First-principles data

* KNaMg2Bi2 in P4mm: PBEsol enthalpy of formation -0.45 eV/atom